- rhombohedral CuSbTe₂ [R3̄m, #166]: DFT-r2SCAN density 5.135 g/cm³, mean distance to the nearest neighbour 2.578 Å, lattice constant a 4.497 Å, lattice constant c 24.40 Å, mean distance from Sb to its 6 nearest neighbours 3.079 Å [experiment: a = 4.22, c = 29.9 Å (Bi2Te3-like hexagonal, 298 K)]
- monoclinic AgCuO₃ [C2, #5], (1,1) superlattice: DFT-r2SCAN density 6.498 g/cm³, mean distance to the nearest neighbour 1.873 Å, lattice constant a 10.03 Å, lattice constant b 3.599 Å, lattice constant c 7.836 Å, β of the conventional cell 127.6 °
- monoclinic Au₃Pd₃Mg₂ [P2₁/m, #11], (2,2) superlattice: DFT-r2SCAN density 12.20 g/cm³, mean distance to the nearest neighbour 2.773 Å, lattice constant a 4.934 Å, lattice constant b 5.690 Å, lattice constant c 9.296 Å, β of the conventional cell 90.07 °
- cubic IrGaV₆ [F4₁32, #210], (2,2) superlattice: DFT-PBEsol density 8.960 g/cm³, mean distance to the nearest neighbour 2.430 Å, lattice constant a 9.441 Å, mean distance from Ir to its 12 nearest neighbours 2.642 Å, mean distance from Ga to its 12 nearest neighbours 2.636 Å
- trigonal AlHfTi₆ [P3̄m1, #164], (2,2) superlattice: DFT-r2SCAN density 5.799 g/cm³, mean distance to the nearest neighbour 2.849 Å, lattice constant a 5.890 Å, lattice constant c 9.391 Å, mean distance from Al to its 12 nearest neighbours 2.902 Å, mean distance from Hf to its 12 nearest neighbours 2.946 Å
- rhombohedral InAlRh₂ [R3̄m, #166], (2,2) superlattice: DFT-r2SCAN density 9.646 g/cm³, mean distance to the nearest neighbour 2.598 Å, lattice constant a 4.372 Å, lattice constant c 21.69 Å, mean distance from In to its 8 nearest neighbours 2.730 Å, mean distance from Al to its 8 nearest neighbours 2.650 Å
- tetragonal Hg₂CuBSe₄ [I4̄, #82]: DFT-r2SCAN density 7.302 g/cm³, mean distance to the nearest neighbour 2.277 Å, lattice constant a 5.780 Å, lattice constant c 10.77 Å, mean distance from Se to its nearest neighbour 2.082 Å
- tetragonal Co₂PdMoGe₂ [P4mm, #99]: DFT-r2SCAN density 9.551 g/cm³, mean distance to the nearest neighbour 2.398 Å, lattice constant a 3.663 Å, lattice constant c 6.032 Å, mean distance from Co to its 12 nearest neighbours 2.568 Å